With PBEsol with a finer k-mesh on r2SCAN+rVV10 geometries, we obtain for an orthorhombic (Pca2_1) Hf₀.₅Zr₀.₅O₂(001) ferroelectric capacitor with Mo(110) electrodes at zero bias (8 cation planes thick, ordered alloy, bcc Mo strained to fit the film, abrupt single-domain model, polarization counted from cubic fluorite, with Nb in place of all the outermost cations and 1/2 O added for each outermost cation at its top interface, at the top electrode) (remark: the same calculation in r2SCAN+rVV10 missed its lab check; includes any change in the interface's bonding) a change in electron barrier height on polarisation reversal (pointing away from the electrode minus towards it) of 0.31 eV.
With PBEsol on r2SCAN+rVV10 geometries, we obtain for a shorted capacitor of polar (Pca21) Hf0.5Zr0.5O2 (001) between W(110) electrodes (8 cation planes thick, ordered alloy, bcc W strained to fit the film, abrupt single-domain model, polarization counted from cubic fluorite, with Hf in place of all the outermost cations at its top interface, at the bottom electrode) (remark: the same calculation in r2SCAN+rVV10 missed its lab check; includes any change in the interface's bonding) a change in electron barrier height on polarisation reversal (pointing away from the electrode minus towards it) of -0.49 eV.
With PBEsol on r2SCAN+rVV10 geometries, we obtain for a short-circuited ZrB₂(0001)/Al₀.₇₅Y₀.₂₅N(0001)/ZrB₂(0001) capacitor with a wurtzite film and Zr-terminated electrodes (8 cation planes thick, ordered alloy with zigzag chains of the rarer cation, AlB2-type ZrB2 strained to fit the film, abrupt single-domain model) (remark: the same calculation in r2SCAN+rVV10 missed its lab check; the electrode is strained by up to 5.6%; carriers spilled into the film in r2SCAN+rVV10, so barriers and fields reflect a pinned band edge, not the interface; includes any change in the interface's bonding) a change in electron barrier height on polarisation reversal (pointing away from the electrode minus towards it) of -1.93 eV.
Calculations on a short-circuited Cr(001)/PbZr₀.₅Ti₀.₅O₃(001)/Cr(001) capacitor with a tetragonal P4mm film (16 cation planes thick, ending in (Zr,Ti)O2 below and PbO above, ordered alloy, bcc Cr strained to fit the film, abrupt single-domain model, at the top electrode) with r2SCAN+rVV10 (remark: this method missed its lab check; sensitive to spin; carriers spilled into the film in r2SCAN+rVV10, so barriers and fields reflect a pinned band edge, not the interface; electrons in the film probably pin an interface's barrier; includes any change in the interface's bonding) yield a change in electron barrier height on polarisation reversal (pointing away from the electrode minus towards it) of -0.21 eV.
Calculations on a (001)-oriented polar orthorhombic Hf₀.₅Zr₀.₅O₂ film (space group Pca2_1) between two short-circuited TaN(110) electrodes (8 cation planes thick, ordered alloy, rock-salt TaN strained to fit the film, abrupt single-domain model, polarization counted from cubic fluorite) with RPBE on r2SCAN+rVV10 geometries (remark: the same calculation in r2SCAN+rVV10 missed its lab check; includes any change in the interface's bonding) yield a change in electron barrier height on polarisation reversal (pointing away from the electrode minus towards it) of 0.72 eV.
Calculations on ferroelectric orthorhombic (Pca2_1) Hf₀.₅Zr₀.₅O₂(111) sandwiched between short-circuited Ir(111) electrodes (6 cation planes thick, ordered alloy, fcc Ir strained to fit the film, abrupt single-domain model, polarization counted from cubic fluorite, with 1/2 H added for each outermost cation at its top interface, at the top electrode) with TASK on r2SCAN+rVV10 geometries (remark: the same calculation in r2SCAN+rVV10 missed its lab check; includes any change in the interface's bonding) yield a change in electron barrier height on polarisation reversal (pointing away from the electrode minus towards it) of 0.23 eV.
Calculations on an orthorhombic (Pca2_1) ZrO₂(111) ferroelectric capacitor with Ru(0001) electrodes at zero bias (6 cation planes thick, hcp Ru strained to fit the film, abrupt single-domain model, polarization counted from cubic fluorite, with 1/2 H added for each outermost cation at its top interface, at the top electrode) with PBEsol with a finer k-mesh on r2SCAN+rVV10 geometries (remark: the same calculation in r2SCAN+rVV10 missed its lab check; includes any change in the interface's bonding) yield a change in electron barrier height on polarisation reversal (pointing away from the electrode minus towards it) of -0.03 eV.
Calculations on wurtzite Zn₀.₆₇Mg₀.₃₃O(0001) sandwiched between short-circuited Hf(0001) electrodes (8 cation planes thick, ordered alloy with zigzag chains of the rarer cation, hcp Hf strained to fit the film, single domain) with PBEsol with a finer k-mesh on r2SCAN+rVV10 geometries (remark: the same calculation in r2SCAN+rVV10 missed its lab check; an interface reacted; a band edge is near the Fermi level in r2SCAN+rVV10, so carriers may spill into the film; includes any change in the interface's bonding) yield a change in electron barrier height on polarisation reversal (pointing away from the electrode minus towards it) of -0.07 eV.